Simulation summary

Calculations on a Cl atom (bonded to 3 W of the surface) of reacted SiCl2 (split into ClSi (on W) and Cl (on W)) on W(110) (clean surface) (coverage 0.88 × 10¹⁴ cm⁻²) with r²SCAN+rVV10 (remark: other products may be lower) yield a shortest Cl–W bond length to the surface of 2.48 Å, a distance from Cl to the farthest surface W atom bonded to it of 2.58 Å and a z − z(top heavy atom of the adsorbate-free surface) of 1.9 Å. With r2SCAN, we obtain for an Au atom inserted into amorphous Ni₅₀Ta₅₀ (initially placed in the largest voids and relaxed, averaged over sites) (remark: a learned potential made the glass) an Au Bader charge at the local minimum of -1.28 e, a volume assigned to gold at rest by Bader partitioning of the charge density of 20.2 Å^3, an atomic magnetic moment of Au at a local energy minimum of 0 μ_B and a distance from Au to its nearest neighbor at rest of 2.55 Å. With r²SCAN-D4//ωB97X-D3(BJ), we obtain for the gas-phase silylation Rh(hfac)(CO)2 + SiH2Cl2 → Rh(SiHCl2)(CO)2 + Hhfac (Hhfac: hexafluoroacetylacetone (enol), hfac: hexafluoroacetylacetonate) (remark: not checked against measurements) a TS enthalpy at 298 K relative to separated reactants (singlet pathway, step 2 of 2) of 81.9 kJ/mol. With DD-PBE0 on HSE06 geometries, we obtain for a complex of a Sn-on-Hf substitution and a Ti-on-Hf substitution (Sn_Hf–Ti_Hf) in m-hafnium dioxide (charge -1, spin 1/2, about C1 symmetry, nucleus: Ti with 7 O at 2.02 to 2.28 Å, part of the defect and with the most spin) (remark: transition-metal guests' couplings missed their lab check; much of the isotropic part may be the PAW potential's error; the orbital term is left out, and may be large) a ⁴⁷Ti Fermi contact term a_iso of 42.0 MHz.